{"compound": "the reaction Zr(CH3)I3* → ZrI3* + CH3* on Al-terminated D023-ZrAl3(110)", "method": "harmonic transition-state theory on r²SCAN+rVV10//rev-vdW-DF2", "remark": "the same calculation in rev-vdW-DF2 missed its lab check on barriers", "base-10 logarithm of the forward reaction rate constant in s⁻¹ at 200 °C": 5.4, "base-10 logarithm of the forward reaction rate constant in s⁻¹ at 300 °C": 6.8, "base-10 logarithm of the forward reaction rate constant in s⁻¹ at 400 °C": 7.8, "common logarithm of the rate constant of the back reaction in s⁻¹ per site, at 300 °C and unit coverages": 8.7}
{"compound": "I* + H2O* → OH* + HI* on Al-terminated Ni2Al3(10-11)", "method": "harmonic transition-state theory on rev-vdW-DF2", "remark": "this method missed its lab check on barriers; a lower minimum lies just before the saddle", "200 °C forward rate constant per site at unit coverages, log10(k/s⁻¹)": 5.2, "300 °C forward rate constant per site at unit coverages, log10(k/s⁻¹)": 6.5, "400 °C forward rate constant per site at unit coverages, log10(k/s⁻¹)": 7.4}
{"compound": "reaction Ru(hfac)2(CO)2* → Ru(hfac)2(CO)* + CO* on Ru(0001) precovered with 3.8 NH per nm²", "system": "1.59 nm² cell, hfac: hexafluoroacetylacetonate", "method": "harmonic transition-state theory on r²SCAN+rVV10//rev-vdW-DF2", "remark": "the same calculation in rev-vdW-DF2 missed its lab check on clean surfaces' barriers; may be too fast, as any rise to the separated fragments isn't counted", "base-10 logarithm of the forward reaction rate constant in s⁻¹ at 200 °C": 12.9, "base-10 logarithm of the forward reaction rate constant in s⁻¹ at 300 °C": 12.9, "base-10 logarithm of the forward reaction rate constant in s⁻¹ at 400 °C": 12.9}
{"compound": "the reaction SiClF* → SiF* + Cl* on Si-terminated ZrSi2(021) (axes c < a < b)", "method": "harmonic transition-state theory on r²SCAN+rVV10//rev-vdW-DF2", "remark": "the same calculation in rev-vdW-DF2 missed its lab check on barriers; the barrier may be too low, as DFT didn't follow the whole path; the saddle is mainly another motion than the bond's breaking", "base-10 logarithm of the forward reaction rate constant in s⁻¹ at 200 °C": 8.3, "base-10 logarithm of the forward reaction rate constant in s⁻¹ at 300 °C": 9.0, "base-10 logarithm of the forward reaction rate constant in s⁻¹ at 400 °C": 9.5, "common logarithm of the rate constant of the back reaction in s⁻¹ per site, at 300 °C and unit coverages": 2.6}
{"compound": "MoBr* → Mo* + Br* on Si-terminated Mo3Si(110) with 14.8 Si/nm² preadsorbed", "system": "surface cell area 1.35 nm²", "method": "harmonic transition-state theory on r²SCAN+rVV10//rev-vdW-DF2", "remark": "the same calculation in rev-vdW-DF2 missed its lab check on clean surfaces' barriers; the surface itself rearranges; the layer has a lower arrangement that the search missed; the layer rearranges into a higher form than its reference, and a lower one may exist", "base-10 logarithm of the forward reaction rate constant in s⁻¹ at 200 °C": 3.1, "base-10 logarithm of the forward reaction rate constant in s⁻¹ at 300 °C": 4.9, "base-10 logarithm of the forward reaction rate constant in s⁻¹ at 400 °C": 6.2, "common logarithm of the rate constant of the back reaction in s⁻¹ per site, at 300 °C and unit coverages": 13.1}
{"compound": "reaction Al(N(CH3)2)I* → AlI* + N(CH3)2* on Al/Cu-terminated θ-CuAl2(101)", "method": "harmonic transition-state theory on rev-vdW-DF2", "remark": "this method missed its lab check on barriers", "base-10 logarithm of the forward reaction rate constant in s⁻¹ at 200 °C": 6.4, "base-10 logarithm of the forward reaction rate constant in s⁻¹ at 300 °C": 7.6, "base-10 logarithm of the forward reaction rate constant in s⁻¹ at 400 °C": 8.5, "common logarithm of the rate constant of the back reaction in s⁻¹ per site, at 300 °C and unit coverages": 8.8}
{"compound": "transfer of one hydrogen atom from (CH3)3CNH2* to the surface, leaving CH3C(CH2)(CH3)NH2*, on Mo(110) initially covered with 2.3 EtCp groups/nm²", "system": "surface cell area 1.75 nm²", "method": "harmonic transition-state theory on optB88-vdW//rev-vdW-DF2", "remark": "the same calculation in rev-vdW-DF2 missed its lab check on clean surfaces' barriers; may be too fast, as any rise to the separated fragments isn't counted", "base-10 logarithm of the forward reaction rate constant in s⁻¹ at 200 °C": 4.4, "base-10 logarithm of the forward reaction rate constant in s⁻¹ at 300 °C": 5.8, "base-10 logarithm of the forward reaction rate constant in s⁻¹ at 400 °C": 6.8}
{"compound": "the reaction CH3CN* → CH2CN* + H* on Ni/Si-terminated NiSi(010) (axes b < a < c)", "method": "harmonic transition-state theory on rev-vdW-DF2", "remark": "this method missed its lab check on barriers", "base-10 logarithm of the forward reaction rate constant in s⁻¹ at 200 °C": 1.4, "base-10 logarithm of the forward reaction rate constant in s⁻¹ at 300 °C": 3.2, "base-10 logarithm of the forward reaction rate constant in s⁻¹ at 400 °C": 4.5, "common logarithm of the rate constant of the back reaction in s⁻¹ per site, at 300 °C and unit coverages": 4.8, "log10 of the reaction probability per incident gas molecule at 300 °C": 0.0}
{"compound": "SiBr2(CH3)2(a) → SiBr2CH3(a) + CH3(a) on the tungsten (110) surface", "method": "harmonic transition-state theory on optB88-vdW//rev-vdW-DF2", "remark": "the same calculation in rev-vdW-DF2 missed its lab check on barriers; the path may rise further; only an estimate, as no saddle converged; further bonds break past the saddle", "base-10 logarithm of the forward reaction rate constant in s⁻¹ at 200 °C": 6.9, "base-10 logarithm of the forward reaction rate constant in s⁻¹ at 300 °C": 7.8, "base-10 logarithm of the forward reaction rate constant in s⁻¹ at 400 °C": 8.5, "common logarithm of the rate constant of the back reaction in s⁻¹ per site, at 300 °C and unit coverages": -4.7, "log10 of the reaction probability per incident gas molecule at 300 °C": -1.0}
{"compound": "reaction O2* → 2 O* on Rh(111) precovered with 1.3 hfac per nm²", "system": "1.57 nm² cell, hfac: hexafluoroacetylacetonate", "method": "harmonic transition-state theory on r²SCAN+rVV10//rev-vdW-DF2", "remark": "the same calculation in rev-vdW-DF2 missed its lab check on clean surfaces' barriers; the slab's lower magnetic state isn't used", "base-10 logarithm of the forward reaction rate constant in s⁻¹ at 200 °C": 10.9, "base-10 logarithm of the forward reaction rate constant in s⁻¹ at 300 °C": 11.2, "base-10 logarithm of the forward reaction rate constant in s⁻¹ at 400 °C": 11.5, "common logarithm of the rate constant of the back reaction in s⁻¹ per site, at 300 °C and unit coverages": -12.8}
{"compound": "reaction IrO(Cp)* → IrO* + (Cp)* on Ir(111)", "method": "harmonic transition-state theory on rev-vdW-DF2", "remark": "this method missed its lab check on barriers; an adsorbate's ring lies on the surface, and has nearly left its metal", "base-10 logarithm of the forward reaction rate constant in s⁻¹ at 200 °C": 7.6, "base-10 logarithm of the forward reaction rate constant in s⁻¹ at 300 °C": 8.5, "base-10 logarithm of the forward reaction rate constant in s⁻¹ at 400 °C": 9.2}
{"compound": "Langmuir–Hinshelwood step Si2H6* + Br* → SiH3SiH2* + HBr* on Br-precovered (6.5 Br per nm²), Si-terminated NbSi2(10-12)", "system": "surface cell area 1.53 nm²", "method": "harmonic transition-state theory on optB88-vdW//rev-vdW-DF2", "remark": "the same calculation in rev-vdW-DF2 missed its lab check on clean surfaces' barriers; the surface itself rearranges; an adsorbed state may be short-lived; the barrier may be too high, as the path starts above the reactants' lowest state; the layer rearranges into a higher form than its reference, and a lower one may exist", "200 °C forward rate constant per site at unit coverages, log10(k/s⁻¹)": -11.3, "300 °C forward rate constant per site at unit coverages, log10(k/s⁻¹)": -7.3, "400 °C forward rate constant per site at unit coverages, log10(k/s⁻¹)": -4.5}